trigonal Hg3AuBaCs [#156]
functional: DFT (PBEsol)
ρ_ph(300 K) along the most conductive axis: 65.42 μΩ·cm
ratio of the resistivity along the least conductive direction to that along the most conductive: 5.16
Ziman resistivity ρ_e-ph at T = 77 K: 21.64 μΩ·cm
relative temperature coefficient of the electron-phonon resistivity, d(ln ρ)/dT, at room temperature: 0.34 % per K
electron momentum relaxation time at room temperature (Drude model): 5.5 fs
DFT-PBEsol intraband plasma frequency: 3.16 eV

orthorhombic Ga3Re [#65]
functional: DFT (r2SCAN)
V/N: 18.5 Å3/atom

cubic AlNaRb2Cl6 [#225]
functional: DFT (PBEsol)
crystal density: 2.83 g/cm3

trigonal BiSI [#156]
functional: HSE06+D3
net magnetic moment μ: 0.00 μB/atom

tetragonal LuTe3 [#129]
functional: r²SCAN+rVV10
net magnetic moment μ: 0.00 μB/atom

tetragonal Al5CuTi2 [#123]
functional: DFT (r2SCAN)
electrical resistivity due to phonon scattering at room temperature in the direction of highest conductivity, calculated with r²SCAN: 6.82 μΩ·cm
resistivity anisotropy ρ_max/ρ_min (r2SCAN): 1.39
Ziman resistivity ρ_e-ph at T = 77 K (r²SCAN): 0.67 μΩ·cm
r2SCAN phonon-limited TCR at room temperature: 0.412 % per K
r2SCAN Drude scattering time τ at room temperature: 28.5 fs
unscreened plasma frequency ω_p from the r²SCAN functional: 4.52 eV

2H-WSeS [#186]
functional: DFT (r2SCAN)
hole effective mass in the heaviest direction: 0.93 m_e
energy separation between the highest and second-highest valence bands at the VBM k-point: 0.91 eV
minimum CB to CB+1 separation ΔE_min around the CBM: 0.64 eV
minimum splitting between the top two valence bands near the VBM: 0.45 eV
average in-plane electron effective mass (r2SCAN): 0.55 m_e

tetragonal Pb2OF2 [#115]
functional: DFT (r2SCAN)
enthalpy of formation: -1.77 eV atom⁻¹

MgOs2Si2 [I4/mmm]
functional: DFT (r2SCAN)
net magnetic moment μ: 0.00 μB/atom

trigonal Cu2BiI2 [#164]
functional: r²SCAN+rVV10
crystal density: 6.74 g/cm3
energy of cohesion: 2.86 eV atom⁻¹

rhombohedral CsGeCl3
functional: DFT (PBEsol)
theoretical energy gap: 1.35 eV

cubic TiHgCs2Cl6 [#225]
functional: r²SCAN+rVV10
crystal density: 3.70 g/cm3
E_compound − E_competing phases: 118 meV atom⁻¹
energy of cohesion: 3.40 eV atom⁻¹

Na2MgPb [P63/mmc]
functional: DFT (r2SCAN)
crystal density: 4.05 g/cm3
energy of cohesion: 1.92 eV atom⁻¹
DOS(E_F): 0.016 per eV per atom

monoclinic ThNa2Rb3P3 [#12], temperature: 300
functional: Boltzmann equation in PET-MAD, on a structure that the potential relaxed and DFT didn't
MLIP-BTE ⟨κ_lat⟩ at room temperature: 0.63 W m-1 K-1
phonon thermal conductivity in the direction of highest conductivity at room temperature from Boltzmann transport calculations with an ML potential: 0.72 W m-1 K-1
min. principal κ_L (300 K, BTE, MLIP): 0.56 W m-1 K-1
lattice thermal conductivity anisotropy ratio κ_max/κ_min at room temperature (BTE, machine-learned potential): 1.29
average isotopically pure lattice thermal conductivity at room temperature (BTE, machine-learning potential): 0.63 W m-1 K-1
average phonon broadening relative to mode frequency at room temperature from the BTE with a machine-learning force field: 4.0 %

tetragonal PbLi2GeS4 [#91]
functional: DFT (r2SCAN)
V/N: 19.3 Å3/atom

orthorhombic Pb2BaS3 [#63]
functional: G0W0 from r²SCAN (with r²SCAN's spin-orbit coupling added)
theoretical direct QP gap (G₀W₀+SOC): 1.44 eV
theoretical E_g,dir − E_g (G0W0+SOC): 0.00 eV

orthorhombic CuCsO2 [#63]
functional: strained cells' stresses (r²SCAN)
longitudinal (P-wave) modulus fed into AMSET: 52 GPa

hexagonal SnZnDy [#194]
functional: DFT (r2SCAN)
remark: 4f moments left out
net magnetic moment μ: 0.00 μB/atom

orthorhombic MgLiSb [#62]
functional: r²SCAN+rVV10
static k value: 22.3

orthorhombic TiLi3S3Br [#25]
functional: r²SCAN+rVV10
net magnetic moment μ: 0.00 μB/atom

orthorhombic PbBa2 [#62]
functional: r²SCAN+rVV10
DOS effective mass of electrons m_de: 0.38 m_e
smallest principal value of the conduction-band effective mass tensor: 0.17 m_e
electron effective mass in the heaviest direction: 0.72 m_e
CB to CB+1 separation ΔE at the CBM k-point: 0.36 eV
DOS effective mass m_d* for holes: 0.66 m_e
effective hole mass m_h* along the direction of smallest mass: 0.22 m_e

rhombohedral Cu8Li15Sb6 [#166]
functional: DFT (r2SCAN)
enthalpy of formation: -0.39 eV atom⁻¹

trigonal Sc2PCl2 [#164]
functional: rev-vdW-DF2
net magnetic moment μ: 0.00 μB/atom

trigonal Ta4HgMg7O18 [#143]
functional: r²SCAN+rVV10
enthalpy of formation: -2.94 eV atom⁻¹

B32 ZnLi
functional: DFT (r2SCAN)
electrical resistivity due to phonon scattering at room temperature in the direction of highest conductivity, calculated with r²SCAN: 7.46 μΩ·cm
resistivity anisotropy ρ_max/ρ_min (r2SCAN): 1
Ziman resistivity ρ_e-ph at T = 77 K (r²SCAN): 1.10 μΩ·cm
r2SCAN phonon-limited TCR at room temperature: 0.38 % per K
electron momentum relaxation time at room temperature (Drude model): 10.1 fs
unscreened plasma frequency ω_p from the r²SCAN functional: 8.08 eV

orthorhombic SrRbBr3 [#62]
functional: DFT (r2SCAN)
enthalpy of formation: -2.26 eV atom⁻¹

Li2Si6O13 [Ccc2]
functional: r²SCAN+rVV10
static k value: 4.5

brucite (MgO2H2)
functional: a fit to the RPA's screening (on r²SCAN's bands)
reciprocal screening length: 1.42 Å⁻¹

cubic AgMg2Ge [#225]
functional: DFT (r2SCAN)
V/N: 18.4 Å3/atom

tetragonal Au2CaSr4O8 [#139]
functional: hybrid DFT (HSE06)
enthalpy of formation: -1.96 eV atom⁻¹

HgInAlTe4 [I-4]
functional: DFT (r2SCAN)
r2SCAN high-frequency relative permittivity: 8.83

monoclinic Cs2BrCl5 [#14]
functional: hybrid DFT (HSE06)
V/N: 41.0 Å3/atom